1. tetragonal AlIrCa4Si2 [No. 140], (211) face: r2SCAN γ_surf 0.71 J/m²
2. orthorhombic Mn4SiB2 [No. 65], (101) face: r2SCAN γ_surf 1.85 J/m²
3. tetragonal ordered Ba0.5Sr1.5TiTcO6 [No. 123], (111) face: r2SCAN γ_surf 1.57 J/m²
4. monoclinic TiAlSmCaO6 [No. 7], (11-2) face: r2SCAN γ_surf 1.49 J/m²
5. orthorhombic BiMoNb5Sb [No. 25], (111) face: r2SCAN γ_surf 2.06 J/m²
6. MoSeS [P-3m1], (0001) surface: r2SCAN+rVV10 γ_surf 0.18 J/m²
7. Cs2MnTe2 [Ibam], (010) surface: r2SCAN+rVV10 γ_surf 0.18 J/m²
8. Cu3FeIn2Te6 [P-4m2], (102) surface: r2SCAN+rVV10 (remark: may be polar) γ_surf 0.51 J/m²
9. orthorhombic Ag2SiO3 [No. 39], (010) face: r2SCAN γ_surf 0.29 J/m²
10. tetragonal Mn5TcCr4H10 [No. 83], (100) face: r2SCAN γ_surf 1.39 J/m²
11. α-AlF3 [No. 167], (10-14) face: r2SCAN γ_surf 1.17 J/m²
12. CaBe5P4 [P2/m], (101) surface: r2SCAN γ_surf 0.66 J/m²
13. trigonal VHf4C3As2 [No. 164], (10-10) face: PBEsol γ_surf 2.35 J/m²
14. tetragonal Co8Mn [No. 139], (110) face: r2SCAN γ_surf 2.33 J/m²
15. trigonal CaSi10N14 [No. 156], (0001) face: r2SCAN (remark: may be polar) γ_surf 1.67 J/m²
16. monoclinic Tc3Pb2O8 [No. 10], (001) face: r2SCAN (remark: perhaps lowered by a distortion) γ_surf 0.98 J/m²
17. hexagonal Co2CrVSi2 [No. 189], (11-22) face: r2SCAN γ_surf 2.24 J/m²
18. hexagonal ZnMn3Nb3Si2 [No. 190], (11-23) face: r2SCAN γ_surf 2.38 J/m²
19. Hf4Os3Au [Im-3m], (111) surface: r2SCAN γ_surf 2.32 J/m²
20. orthorhombic SnMnFe2 [No. 63], (010) face: r2SCAN γ_surf 1.09 J/m²
21. CsLiSn2 [Fd-3m], (331) surface: r2SCAN (remark: may be polar) γ_surf 0.36 J/m²
22. hexagonal Co2Fe3Y [No. 191], (21-30) face: r2SCAN γ_surf 2.05 J/m²
23. monoclinic TiKTe2 [No. 13], (12-3) face: r2SCAN γ_surf 0.30 J/m²
24. cubic NiMn3Si [No. 198], (110) face: r2SCAN γ_surf 1.98 J/m²
25. tetragonal GaNi6Mg [No. 123], (100) face: PBEsol γ_surf 2.10 J/m²
26. tetragonal FeMn3 [No. 123], (102) face: r2SCAN γ_surf 2.12 J/m²
27. cubic ScCsFr2F6 [No. 225], (111) face: r2SCAN (remark: perhaps lowered by a distortion) γ_surf 0.54 J/m²
28. tetragonal LiBH4 [No. 86], (110) face: r2SCAN (remark: perhaps lowered by a distortion) γ_surf 0.09 J/m²
29. orthorhombic ordered Ba0.5Ca0.5AuAs [No. 58], (031) face: r2SCAN+rVV10 γ_surf 0.78 J/m²
30. tetragonal Cr4LiSe5 [No. 87], (112) face: r2SCAN+rVV10 γ_surf 0.74 J/m²
31. hexagonal LaLi3As2 [No. 186], (21-30) face: r2SCAN (remark: perhaps lowered by a distortion) γ_surf 0.74 J/m²
32. monoclinic Cr8NiCd3S16 [No. 9], (11-3) face: r2SCAN (remark: may be polar) γ_surf 0.84 J/m²